Computed values

GaLi3Te4 [I-42m, No. 121]; MS1; DOS within ~0.2 eV of EF: 0.427 states/eV per atom
Al5Co2 [R-3m, No. 166], non-spin-polarized; mTASK; DOS within ~0.4 eV of EF: 0.609 states/eV per atom
Ca3Fe2O4Cl2 [I4/mmm]; DFT (r2SCAN); formation enthalpy: -2.39 eV atom⁻¹
NbCdZnN3 [Cm, No. 8]; DFT (PBEsol); mean atomic volume: 13.7 A^3/atom
TiCoNiAl [P42/mmc]; DFT (r2SCAN) (remark: doubtful: it includes the strain energy of another functional's geometry); configurational energy (F-43m ordering taken as zero): 154.3 meV atom⁻¹
Zr3TiS4Se4 [P3m1, No. 156], uniaxial strain ε = +0.5% along [1-100]; HSEsol; theoretical Eg^dir: 0.965 eV
zinc fluorotitanate [Fm-3m, No. 225]; vdW-DF; mean atomic volume: 15.7 A^3/atom
IrZnH6 [R-3, No. 148]; BEEF-vdW (remark: doubtful: it includes the strain energy of another functional's geometry); formation enthalpy: 0.41 eV atom⁻¹
Hg6Mg2Sr [Immm, No. 71], ε_biax = +3.6% in the (001) plane, all other strains zero; DFT (r2SCAN) (remark: doubtful); energy relative to the unstrained structure: 15.18 meV atom⁻¹
Ni2Ru3Mo [Amm2, No. 38]; DFT (r2SCAN); DOS within ~0.2 eV of EF: 1.001 states/eV per atom
C2H3P [Cmc2_1, No. 36]; r2SCAN+rVV10; mean atomic volume: 12.9 A^3/atom
InKS2 [Pna2_1, No. 33], under biaxial strain of -1% in the (100) plane; revPBE0; theoretical Eg: 3.98 eV
VTiS4 [P-3m1, No. 164]; r2SCAN+D3(BJ)-ATM; total magnetic moment per atom: 0.17 Bohr magnetons per atom
CaSrS4 [P4/nbm, No. 125]; hybrid DFT (HSE06); formation enthalpy: -1.48 eV atom⁻¹
bismuth nickel oxide [R3c, No. 161], uniaxially strained by +2% along [0001], zero transverse strain; DFT (PBEsol); energy relative to the unstrained structure: 1.981 meV atom⁻¹; uniaxial stress (+ tensile, − compressive): 3.298 GPa
PbFCl-type gadolinium oxide chloride; DFT (r2SCAN); max. atomic spin moment ms: 6.754 Bohr magnetons